O interstitial defect in a low-density amorphous InGaZnO4 network (4.75 g cm⁻³), net defect charge -1, oxygen forming bonds of 1.99 and 2.09 Å to zinc and 2.16 Å to indium
functional: DFT-r2SCAN
remark: a learned potential made the glass; a lower form of another sort isn't counted
Bader charge on that O atom: -1.07 e

a-In-Zn-O (In:Zn = 5:1) containing an O_i defect, charge -1, with O bonded to Zn at 2.02 Å, In at 2.31 Å, In at 2.32 Å, In at 2.41 Å
functional: DFT-r2SCAN
remark: a learned potential made the glass
Bader charge on that O atom: -1.15 e